compound  symmetry  method  result
orthorhombic Pt1 Si3 U2  Pmm2  DFT (r2SCAN)  net magnetic moment μ 0.0 Bohr magnetons per atom
orthorhombic Be2 Ca1 N2  Fddd  DFT (PBE)  bulk modulus B0 158 GPa